DFT results

| formula | theory | remark | result |
|---|---|---|---|
| amorphous Co-P (19 at.% P, balance Co) | r2SCAN | a learned potential made the glass | volumetric mass density 8.163 g/cm³; average atomic coordination 11.9; average nearest-neighbor bond length 2.481 Å; formation energy per atom (E_form) -0.0839 eV per atom |
| amorphous lanthanum hafnium tantalum yttrium oxide (Hf/(La+Hf+Ta+Y) = 0.26, Ta/(La+Hf+Ta+Y) = 0.22, Y/(La+Hf+Ta+Y) = 0.22) | r2SCAN+rVV10 | a learned potential made the glass | volumetric mass density 7.358 g/cm³; elastic modulus (E) 109 GPa; average cation coordination number 6.55; average nearest-neighbor bond length 2.260 Å; formation energy per atom (E_form) -3.65 eV per atom |
| amorphous SiBON (24.5 at.% Si, 15 at.% B, 38.1 at.% O and 22.4 at.% N) | r2SCAN with HSE06's shift | a learned potential made the glass | computed Tauc band gap 5.39 eV; optical constant n at 633 nm 1.654 |
| amorphous ZrLaSiHfON (15.2 at.% Zr, 10.4 at.% La, 8 at.% Si, 6.4 at.% Hf, 30 at.% O and 30 at.% N) | r2SCAN with HSE06's shift | a learned potential made the glass | computed Tauc band gap 3.27 eV; optical constant n at 633 nm 2.378 |
| amorphous HfAlON (24.7 at.% Hf, 12.2 at.% Al, 54.3 at.% O and 8.8 at.% N) | r2SCAN+rVV10 | a learned potential made the glass | volumetric mass density 7.954 g/cm³; elastic modulus (E) 151 GPa; average cation coordination number 5.62; average nearest-neighbor bond length 2.035 Å; formation energy per atom (E_form) -3.27 eV per atom |
| amorphous IZO (Zn:In = 76:24) | r2SCAN+rVV10 | a learned potential made the glass | volumetric mass density 6.048 g/cm³; elastic modulus (E) 99.5 GPa; average cation coordination number 4.43; average nearest-neighbor bond length 2.032 Å; formation energy per atom (E_form) -1.60 eV per atom |
| amorphous Te-As-Sb-Se-Si (24 at.% As, 12 at.% Sb, 11.3 at.% Se and 10 at.% Si, balance Te) | a learned potential | - | volumetric mass density 4.976 g/cm³; number of atoms per unit volume 30.33 atoms/nm³; average coordination number Z 2.692 |
| amorphous zinc gallium tungsten indium oxide (Ga/(Zn+Ga+W+In) = 0.33, W/(Zn+Ga+W+In) = 0.17, In/(Zn+Ga+W+In) = 0.14) | r2SCAN with HSE06's shift | a learned potential made the glass | computed Tauc band gap 3.62 eV; optical constant n at 633 nm 1.956 |
| amorphous Si55Li33Y12 oxide | r2SCAN with HSE06's shift | a learned potential made the glass | computed Tauc band gap 6.72 eV; optical constant n at 633 nm 1.583 |
| amorphous Te-Si-Ge-Sb (23 at.% Si, 16 at.% Ge and 10 at.% Sb, balance Te) | r2SCAN with HSE06's shift | a learned potential made the glass; this method failed a lab check: Tauc gap, between like materials | computed Tauc band gap 0.769 eV |
| amorphous S-Ge-Se-Sb (27 at.% Ge, 25 at.% Se and 20 at.% Sb, balance S) | r2SCAN with HSE06's shift | a learned potential made the glass; this method failed a lab check: Tauc gap, between like materials | computed Tauc band gap 1.17 eV |
| amorphous Ge-Ti-Hf-Te-O (cation ratio Ge:Ti:Hf:Te = 62:22:10:6) | r2SCAN+rVV10 | a learned potential made the glass | volumetric mass density 4.397 g/cm³; elastic modulus (E) 56.7 GPa; average cation coordination number 4.42; average nearest-neighbor bond length 1.831 Å; formation energy per atom (E_form) -2.20 eV per atom |
| amorphous As31Se59Te10 | r2SCAN | a learned potential made the glass | low-frequency dielectric constant 12.3 |
| amorphous hafnium niobium oxide (Hf₀.₉₂Nb₀.₀₈O₂.₀₄) | r2SCAN+rVV10 | a learned potential made the glass | volumetric mass density 9.100 g/cm³; elastic modulus (E) 149 GPa; average cation coordination number 6.51; average nearest-neighbor bond length 2.103 Å; formation energy per atom (E_form) -3.65 eV per atom |
| amorphous Ti64Ga31Ge5 oxide | r2SCAN | a learned potential made the glass | low-frequency dielectric constant 21.1 |
| amorphous SiC₂.₄₈₁N₀.₂₂₂ (ρ = 2.169 g/cm³) | r2SCAN+rVV10 | a learned potential made the glass | elastic modulus (E) 174 GPa; average atomic coordination 3.33; average nearest-neighbor bond length 1.723 Å; formation energy per atom (E_form) 0.409 eV per atom; pressure (p) -5.4 GPa |
| amorphous SiAlYON (29.2 at.% Si, 9.6 at.% Al, 2.9 at.% Y, 20.4 at.% O and 37.9 at.% N) | r2SCAN | a learned potential made the glass | low-frequency dielectric constant 9.21 |
| amorphous silicon magnesium aluminum zirconium oxide (Mg/(Si+Mg+Al+Zr) = 0.22, Al/(Si+Mg+Al+Zr) = 0.17, Zr/(Si+Mg+Al+Zr) = 0.15) | r2SCAN with HSE06's shift | a learned potential made the glass | computed Tauc band gap 5.79 eV; optical constant n at 633 nm 1.658 |
| amorphous Si64Al21Y15 oxide | r2SCAN | a learned potential made the glass | formation energy per atom (ΔE_f) -3.066 eV per atom |
| amorphous Ge-S-Te (27 at.% S and 24 at.% Te, balance Ge) | r2SCAN with HSE06's shift | a learned potential made the glass | optical constant n at 1550 nm 3.947 |
| amorphous indium tin zinc gallium oxide (Sn/(In+Sn+Zn+Ga) = 0.18, Zn/(In+Sn+Zn+Ga) = 0.18, Ga/(In+Sn+Zn+Ga) = 0.05) | r2SCAN+rVV10 | a learned potential made the glass | volumetric mass density 6.632 g/cm³; elastic modulus (E) 110 GPa; average cation coordination number 5.41; average nearest-neighbor bond length 2.109 Å; formation energy per atom (E_form) -1.76 eV per atom |
| amorphous tin indium gallium zinc oxide (In/(Sn+In+Ga+Zn) = 0.2, Ga/(Sn+In+Ga+Zn) = 0.14, Zn/(Sn+In+Ga+Zn) = 0.09) | r2SCAN+rVV10 | a learned potential made the glass | volumetric mass density 6.544 g/cm³; elastic modulus (E) 127 GPa; average cation coordination number 5.66; average nearest-neighbor bond length 2.066 Å; formation energy per atom (E_form) -1.79 eV per atom |
| amorphous Ge20Te68Se12 | r2SCAN with HSE06's shift | a learned potential made the glass; this method failed a lab check: Tauc gap, between like materials | computed Tauc band gap 0.768 eV |
| amorphous zinc indium gallium tin oxide (In/(Zn+In+Ga+Sn) = 0.22, Ga/(Zn+In+Ga+Sn) = 0.16, Sn/(Zn+In+Ga+Sn) = 0.09) | r2SCAN | a learned potential made the glass | low-frequency dielectric constant 12.8 |
| amorphous Hf74Zr14Nb12 oxide | r2SCAN+rVV10 | a learned potential made the glass | volumetric mass density 8.175 g/cm³; elastic modulus (E) 129 GPa; average cation coordination number 6.37; average nearest-neighbor bond length 2.095 Å; formation energy per atom (E_form) -3.59 eV per atom |
| amorphous zirconium titanium lanthanum oxide (Ti/(Zr+Ti+La) = 0.24, La/(Zr+Ti+La) = 0.21) | r2SCAN with HSE06's shift | a learned potential made the glass | computed Tauc band gap 4.45 eV; optical constant n at 633 nm 2.202 |
| amorphous aluminum yttrium silicon oxide (Y/(Al+Y+Si) = 0.29, Si/(Al+Y+Si) = 0.27) | r2SCAN | a learned potential made the glass | computed electronic gap counting tail states 4.54 eV |
| amorphous As-Se-Ge-S (29 at.% Se, 20 at.% Ge and 20 at.% S, balance As) | r2SCAN+rVV10 | a learned potential made the glass | volumetric mass density 3.993 g/cm³; elastic modulus (E) 19.6 GPa; average atomic coordination 2.71; average nearest-neighbor bond length 2.379 Å; formation energy per atom (E_form) -0.108 eV per atom |
| amorphous silicon phosphorus aluminum oxide (Si₀.₇₈P₀.₁₆Al₀.₀₆O₂.₀₅) | r2SCAN | a learned potential made the glass | low-frequency dielectric constant 3.77 |
| amorphous germanium aluminum tellurium oxide (Ge/(Ge+Al+Te) = 0.29, Al/(Ge+Al+Te) = 0.21) | r2SCAN | a learned potential made the glass | low-frequency dielectric constant 12.5 |
| amorphous tin gallium oxide (Ga/(Sn+Ga) = 0.32) | r2SCAN | a learned potential made the glass | low-frequency dielectric constant 13.3 |
| amorphous tantalum titanium oxide (Ti/(Ta+Ti) = 0.43) | r2SCAN+rVV10 | a learned potential made the glass | volumetric mass density 6.308 g/cm³; elastic modulus (E) 95.9 GPa; average cation coordination number 5.62; average nearest-neighbor bond length 1.942 Å; formation energy per atom (E_form) -3.12 eV per atom |